Simulation summary

GaN, F-In pair (Fᵢ–In_Ga), charge 0, spin 1/2, about C1 symmetry, nucleus: Ga with 4 N at 1.93 to 1.95 Å, 4.54 Å from the atom with the most spin
functional: r2SCAN on HSE06 geometries
remark: this charge is never the stable one
⁶⁹Ga nuclear quadrupole coupling eQV_zz/h: 3.84 MHz
spin density integrated over the atom's Voronoi cell: 0.006 electrons

beta-Ga2O3 (C2/m), Si on Ga's site next to Zn on Ga's site, charge +1, spin 1/2, on the Ga site with 4 O at a mean 1.84 Å and the Ga site with 4 O at a mean 1.84 Å, about C1 symmetry, nucleus: Ga with 6 O at 1.93 to 2.07 Å, 2.03 Å from the atom with the most spin
functional: PBEsol on HSE06 geometries
⁶⁹Ga nuclear quadrupole coupling eQV_zz/h: 11.1 MHz
spin density integrated over the atom's Voronoi cell: -0.004 electrons